Compound  Space group  System  Functional  Remark  Result
isolated neutral Fe–Y diatomic system  -  lowest-energy electronic solution found, head-on encounter, energy as ECM  scalar-relativistic CCSD(T)  not checked against measurements  distance of closest approach r0 at E = 30 eV 1.226 Å; distance of closest approach r0 at E = 100 eV 0.998 Å; distance of closest approach r0 at E = 300 eV 0.797 Å
monoclinic ZrO2  P2_1/c, No. 14  Bi_Zr, charge 0, spin 1/2, about C1 symmetry, nucleus: O with 3 Zr at 2.13 to 2.26 Å and 1 Bi at 2.35 Å, 2.35 Å from the atom with the most spin  HSE06 hybrid DFT  this charge is never the stable one  ¹⁷O isotropic hyperfine coupling constant -27.4 MHz; electron–nuclear dipolar coupling constant T for ¹⁷O (A∥ = A_iso + 2T) -9.82 MHz; nuclear quadrupole coupling constant of ¹⁷O -2.05 MHz; ηQ 0.20; integrated spin magnetization in the atom's Voronoi volume 0.062 electrons; s-projected spin magnetization within the atom's PAW sphere 0.004 electrons
ZrHfO4  Pc, No. 7  nearest-neighbor La_Hf–Ti_Hf pair, polar orthorhombic phase, Hf and Zr in alternate (001) planes, charge 0, spin 1/2, about C1 symmetry, nucleus: O with 1 Hf at 2.13 Å, 1 Ti at 2.16 Å, 1 O at 2.23 Å and 1 Zr at 2.26 Å, with the most spin  r2SCAN on HSE06 geometries  a lower, rearranged state exists  nuclear quadrupole coupling constant of ¹⁷O -8.48 MHz; integrated spin magnetization in the atom's Voronoi volume 0.574 electrons
polar Pca2₁ phase of ZrO2 with 6.25 cat.% La and 6.25 cat.% Nb  -  (001) epitaxial film, biaxial strain of 0%, alloy modelled by one Zr28La2Nb2O64 SQS, spatially uniform switching via a tetragonal structure  HSE06 on r2SCAN+rVV10 geometries  not checked against measurements  ferroelectric switching energy barrier 21.3 meV per formula unit
bixbyite Y2O3  -  nearest-neighbor Al_Y–Si_Y pair, charge 0, spin 1/2, on the Y site with 6 O at a mean 2.28 Å and the Y site with 6 O at a mean 2.28 Å, about C1 symmetry, nucleus: O with 4 Y at 2.23 to 2.29 Å, 4.26 Å from the atom with the most spin  HSE06 hybrid DFT  this charge is never the stable one  l = 1 component of the spin population in the atom's PAW sphere 0.013 electrons
amorphous In-Ga oxide (In:Ga = 3:1)  -  O atom (neighbours Ga at 1.88 Å (which has 6 O), In at 2.20 Å (5 O), In at 2.25 Å (6 O), In at 2.26 Å (6 O); 2.52 Å from the defect) at interstitial H (charge -1; as H on metal; nearest metals In at 1.8 Å, In at 1.9 Å, In at 3.0 Å, In at 3.1 Å and In at 3.1 Å)  r2SCAN ΔSCF  not checked against measurements; a learned potential made the glass; usually not the lowest form at this charge; without the cell's charged background, about 0.2 eV higher per unit of positive charge  O 1s BE shift vs. mean O BE of the defect-free film -0.44 eV
TiSi  Pnma, No. 62  Ca in solid solution, chemical-potential range limited by precipitation of the pure elements or by vacancies forming spontaneously, without other compounds as competing phases  PBEsol on r2SCAN geometries  the same calculation in r2SCAN missed its lab check; this route is in doubt  equilibrium activation energy Q for diffusion via Si vacancies in the Ti-rich limit, measured from its lowest-energy site 3.40 eV; Q (V_Si mechanism, equilibrium, Si-rich, from the most stable site) 8.53 eV
amorphous InGaZnO_x (In/Ga/Zn molar ratio 2/1/1)  -  Ga atom (bonded to 5 O; 3.46 Å from the defect) at interstitial H (charge +1; as a hydroxyl; nearest metals Ga at 2.4 Å, Ga at 2.6 Å, Ga at 2.8 Å, In at 3.1 Å and Zn at 3.1 Å)  r2SCAN meta-GGA  not checked against measurements; a learned potential made the glass; without the cell's charged background, about 0.2 eV higher per unit of positive charge; with the core hole its sign may differ  initial-state Ga 1s core-level shift (CLS) from the mean Ga binding energy in the defect-free film -0.34 eV; ΔEB(Ga 1s, initial state) with respect to the same site in the defect-free cell 0.12 eV
interstitial fluorine in amorphous InGaZnO4 quenched at 270 K/ps  -  mean of the values at the individual sites  DD-PBE0 + transition-state theory with r2SCAN prefactors  a learned potential made the glass; not checked against measurements; a lower hop is often missed; one hop doesn't show how mobile it is  decimal logarithm of the per-second rate for F hopping to another site over the lowest barrier, charge -1, at 100 °C -0.1; decimal logarithm of the per-second rate for F hopping to another site over the lowest barrier, charge -1, at 250 °C 3.7; decimal logarithm of the per-second rate for F hopping to another site over the lowest barrier, charge -1, at 400 °C 5.7
MgO  Fm-3m, No. 225  Hf_Mg, defect charge +1, spin moment 1 μB, 1×10²⁰ defects per cm³, phonon-electron scattering not included  PBEsol (partly with r2SCAN force constants) + T-matrix and Boltzmann transport  the same calculation in r2SCAN missed its lab check on dopants that give free carriers; the defect's scattering is probably a little low; leaves out scattering by the defect's spin or reorientation; the force constants are rough; sensitive to a small gap between the defect's levels  average defect scattering rate of 2 THz phonons from the force-constant difference alone 9.9 ns⁻¹; average defect scattering rate of 3 THz phonons from the force-constant difference alone 120 ns⁻¹; average defect scattering rate of 4 THz phonons from the force-constant difference alone 160 ns⁻¹; average defect scattering rate of 6 THz phonons from the force-constant difference alone 55 ns⁻¹; average defect scattering rate of 8 THz phonons from the force-constant difference alone 76 ns⁻¹; average defect scattering rate of 12 THz phonons from the force-constant difference alone 160 ns⁻¹
Nb4N3  I4/mmm, No. 139  Re_Nb, energetically preferred site among the inequivalent ones  r2SCAN meta-GGA  -  partial charge on rhenium from Bader analysis 0.49 e; local magnetic moment on Re 0 μ_B; Ω_rel -2.7 Å³; minimum Re-N distance 2.11 Å
H-containing Si vacancy near the interface of Si4O5N2 on (001) Si  -  distance from interface 1 into the Si: 1.0 Å  TASK  one site in one model; the passivant doesn't stay bonded at the defect; the defect moves or rebonds away from this site; the same calculation in HSE06 missed its lab check  thermodynamic transition level ε(+1/0) relative to the Si valence band maximum 0.53 eV
gas-phase abstraction Pt(CH3)2(cod) + NH2 → Pt(cyclo[CH2CH2CHCHCH2CHCHCH])(CH3)2 + NH3  -  cod: 1,5-cyclooctadiene  r2SCAN-D4//ωB97X-D3(BJ)  the same calculation in ωB97M-V missed its lab check on transition metals' reaction enthalpies  ΔH_rxn at 298 K -79.5 kJ mol⁻¹
O vacancy in the interfacial region of orthorhombic Hf0.5Zr0.5O2(100) on amorphous Al2O3  -  2.8 Å into the orthorhombic Hf0.5Zr0.5O2 from interface 2, at a site bonded to 2 Hf + 2 Zr, Fermi level at the VBM of orthorhombic Hf0.5Zr0.5O2, against O2 molecules  HSE06 hybrid DFT  one site in one model; not checked against measurements  E^f (q = +2) -1.69 eV; E^f (q = +1) 2.13 eV; E^f (q = 0) 6.04 eV; E^f (q = -1) 11.20 eV; E^f (q = -2) 16.66 eV
Ir(acac)3 adsorbed on Ir(111) precovered with 3.7 CO per nm²  -  1.61 nm² cell, acac: acetylacetonate  RPBE//rev-vdW-DF2  the same calculation in rev-vdW-DF2 missed its lab check on clean surfaces  adsorption energy (negative values indicate binding) 2.87 eV; adsorption energy penalty vs. the clean surface (positive = weaker binding) 1.34 eV
MoN  Pnma, No. 62  iron diffusing by the vacancy mechanism, replacing molybdenum, paired with a molybdenum vacancy, axes b < c < a, rich limits from the pure elements or spontaneous vacancy formation, competing compounds not considered  r2SCAN meta-GGA  this method missed its lab check; the perfect host can distort, which makes this less sure; diffusion in real samples may be far faster  Mo-rich activation energy for diffusion via equilibrium vacancies 3.25 eV; N-rich activation energy for diffusion via equilibrium vacancies 2.22 eV
(0001) surface of β-Si3N4 with OH and NH coverages of 6.0 and 6.0 nm⁻²  -  C atom (bonded to 2 H, C and Al; C-C 1.54 Å, C-Al 1.97 Å; one of 2 alike) of intact adsorbed AlEt3, areal coverage of 0.67 per square nanometer  HSE06 ΔSCF on r2SCAN+rVV10 geometries  not checked against measurements; the surface is metastable, as it has a lower form  C 1s binding energy minus that of C with bonds to 2 H, C and Al in triethylaluminium vapour -1.19 eV
porous OSG low-k dielectric (SiCOH) with Si:CH3 = 3:2 (represented by Si27C18O45H54)  -  reaction Si-O + CH3OH → Si-OCH3 + H-O of one molecule with one Si-O bond, one site chosen for a low-lying TS, d(Si–O) = 1.61 Å, ∠Si–O–Si = 148°, 4 O on the attacked Si, 2 Si on the leaving O  r2SCAN+rVV10  this method missed its lab check on reaction energies; the glass is a bond-switching model  change in Gibbs free energy on reaction at 1 bar per gaseous species and 25 °C 0.30 eV; change in Gibbs free energy on reaction at 1 bar per gaseous species and 400 °C 0.95 eV; change in Gibbs free energy on reaction at 1 bar per gaseous species and 900 °C 1.76 eV
elementary step Si2Cl6* → SiCl2SiCl3* + Cl* on the Cl-precovered (7.8 per nm²) Si-terminated NiSi2(111) surface  -  slab area 1.15 × 10⁻¹⁴ cm² per cell  r2SCAN+rVV10//rev-vdW-DF2  the same calculation in rev-vdW-DF2 missed its lab check on clean surfaces' barriers; the surface itself rearranges; the layer rearranges into a higher form than its reference, and a lower one may exist; the saddle is mainly another motion than the bond's breaking  Ea from the adsorbed reactant 3.36 eV; saddle-point energy with respect to the gaseous reactant 2.97 eV; difference in gas-referenced transition-state energy between the covered and clean surfaces (covered − clean) 2.68 eV
zinc-blende GaP  F-43m  Ta on Ga's site, in its lowest form at each charge  DD-r2SCAN  the spin is unsure; not checked against measurements  E(−/0) - E_VBM 2.21 eV; dε(0/-1)/dP, referenced to the VBM -8 meV/GPa; rate of change with pressure of EC − ET for the (0/-1) level -10 meV/GPa
a shorted capacitor of wurtzite Al0.86Sc0.14N (0001) between N-ended VN(111) electrodes  -  8 cation planes thick, ordered alloy with zigzag chains of the rarer cation, rock-salt VN strained to fit the film, abrupt single-domain model  PBEsol on r2SCAN+rVV10 geometries  the same calculation in HSE06 missed its lab check; an electrode reconstructed  n-type SBH (polarization away from the interface) 2.40 eV; n-type SBH (polarization into the interface) 2.53 eV; depth of the valence-band maximum below the electrode Fermi level (P away from the interface) 0.99 eV; hole injection barrier at the electrode to which the polarization points 0.86 eV
three-coordinated Si dangling-bond site (all three neighbours O) near the interface of SiO2 on a Si(001) substrate, interface model 2  -  2.6 Å into the amorphous SiO2 from interface 1, total charge 0, reaction: Si• + NH3 → Si-NH2 + H  LC-ωPBE + transition-state theory with a kT/h prefactor  one path at one site in one model; the bonds that change differ from those named; the released atom ends up bonded, not free; only one step of a longer route, starting from an intermediate; not checked against measurements  log10 kr (s⁻¹, ZPE-corrected, T = 125 °C) -3.8; log10 kr (s⁻¹, ZPE-corrected, T = 400 °C) 3.2
amorphous In-Ga-Zn oxide (In:Ga:Zn = 2:1:3)  -  O atom (bonded to 2 In and 1 Zn; 3.77 Å from the defect) at two interstitial H from a split H2 (charge 0; as one H on metal and a hydroxyl; the metals nearest to either H are Zn at 1.7 Å, Zn at 1.8 Å, Zn at 2.2 Å, In at 2.6 Å and In at 2.8 Å)  HSE06 on r2SCAN geometries  such values missed their lab check; a learned potential made the glass; the sign means little, as η is near 1  ¹⁷O quadrupole coupling C_Q (eQV_zz/h) 4.85 MHz
wurtzite BeO  -  nearest-neighbor B_Be–F_O pair, lowest-energy structure taken separately for each charge  DD-r2SCAN  not checked against measurements  relaxation volume ΔV_rel of the -1 charge state, Fermi energy at the valence band edge 10.4 Å³; relaxation volume in charge state -1 with the Fermi level at the conduction band minimum 2.3 Å³; sensitivity of the defect formation energy to biaxial tensile strain in the (001) plane, charge state -1, electron chemical potential at the VBM -351 meV/%; strain sensitivity of the defect formation energy under [100] uniaxial tensile stress, signed minimum over orientations (q = -1, Fermi level at VBM) -153 meV/%; upper limit over orientations of the formation energy vs. tensile strain slope, uniaxial stress along [100], charge -1, Fermi energy at the valence band edge -95 meV/%
amorphous HfO2 on amorphous SiO2  -  Hf atom (bonded to 6 O at 2.03 to 2.22 Å; 4.9 Å from the defect's centre; 3.2 Å into the amorphous HfO2 from the interface) at interstitial O (charge 0; 0.7 Å into the amorphous SiO2 from the interface) in a stack  PBEsol ΔSCF on HSE06 geometries  atoms' shifts narrowly missed their lab check; one small model of the interface; includes a wider rearrangement of the stack; atoms move off their sites; the frozen core made Hf's shifts 21% too large in test molecules  Hf 4f binding energy shift relative to the average inside the defect-free amorphous HfO2 0.61 eV; initial-state component of the Hf 4f binding-energy shift, referenced to the average peak position inside the pristine a-HfO2 0.64 eV; Hf 4f CLS, screening part (ref. mean line inside defect-free a-HfO2) -0.03 eV
TiSi2  Fddd, No. 70  Be in solid solution, chemical-potential range limited by precipitation of the pure elements or by vacancies forming spontaneously, without other compounds as competing phases  r2SCAN meta-GGA  this method missed its lab check  equilibrium activation energy Q for diffusion via Si vacancies in the Ti-rich limit, measured from its lowest-energy site 2.35 eV; Q (V_Si mechanism, equilibrium, Si-rich, from the most stable site) 3.34 eV
the reaction H2* → 2 H* on Al-terminated Al3Ti(110) precovered with 3.6 N(CH3)2 per nm²  -  1.4 nm² cell  harmonic transition-state theory on optB88-vdW//rev-vdW-DF2  the same calculation in rev-vdW-DF2 missed its lab check on clean surfaces' barriers; DFT didn't follow the whole path  log10 k_fwd (s⁻¹) at 200 °C 5.1; log10 k_fwd (s⁻¹) at 300 °C 6.1; log10 k_fwd (s⁻¹) at 400 °C 6.8; 300 °C reverse rate constant per site at unit coverages, log10(k/s⁻¹) 2.5; log10 of the reactive sticking coefficient at 300 °C, neglecting site blocking by the layer -5.6
MoC  P-6m2  dissolved Mg, rich limits set by the pure elements or spontaneous vacancies, ignoring other compounds  RPBE on r2SCAN geometries  the same calculation in r2SCAN missed its lab check  Q (V_Mo mechanism, equilibrium, Mo-rich, from the most stable site) 7.94 eV; equilibrium activation energy Q for diffusion via Mo vacancies in the C-rich limit, measured from its lowest-energy site 7.57 eV
otherwise clean AlN(10-10)  -  reaction SiH3* → SiH2* + H* (decomposition of an adsorbed fragment; the group's H moves to a surface Al atom that is three or more bonds from its site, and its Si atom bonds to a surface N atom that is two bonds from its site) at two bonded surface atoms (Al-H and N-SiH3), 1.23 nm² cell  r2SCAN+rVV10  not checked against measurements  E_rxn 1.00 eV
Ti  P6_3/mmc, No. 194  freestanding [0001]-oriented nanowire, 1.07 nm in diameter,, 24 atoms per unit cell  PBEsol on rescaled r2SCAN geometries  not checked against measurements  E − E_bulk per atom at 0 K 0.867 eV per atom; excess energy per unit nominal surface area at 0 K 2.19 J/m^2
dimerized Si(100)-(2×1) slab with one Si–NH2 and one Si–H bond per dimer (all Si–NH2 on the same side of the row)  -  band of the symmetric N-H stretch of NH2 bonded to Si (4 modes per cell) at the reacting site before the step N-H* + MoO2Cl2 → N-MoO2Cl* + HCl, computational cell 1.2 nm² in area  r2SCAN+rVV10  not checked against measurements  IR intensity per cell with the field normal to the surface 14 km/mol
gas-phase ligand exchange NiCp(NO) + Al(CH3)3 → Ni(CH3)(NO) + Al(CH3)2Cp  -  -  transition-state theory with Eckart tunneling on PW6B95-D3(BJ)//ωB97X-D3(BJ)  not checked against measurements; in ωB97M-V at 300 °C it's limited by the products' separation, so only an upper bound; spin-contaminated; overstated, as the saddle lies below the reactants  log10 of the bimolecular rate constant in cm³/(molecule·s) at 100 °C (high-pressure limit) -27.2; log10 of the bimolecular rate constant in cm³/(molecule·s) at 200 °C (high-pressure limit) -23.1; log10 of the bimolecular rate constant in cm³/(molecule·s) at 300 °C (high-pressure limit) -20.4; log10 of the bimolecular rate constant in cm³/(molecule·s) at 400 °C (high-pressure limit) -18.5